DFT results

Q: What does GGA-PBEsol give for monoclinic Pb₆Sn₂Te₅S₃ (space group Cm) (remark: doubtful: the cell and its end members may not have kept one structure)?
A: The Pb₃SnS₄–Pb₃SnTe₄ mixing energy (R3̄m endmembers as reference) is 42.81 meV per atom.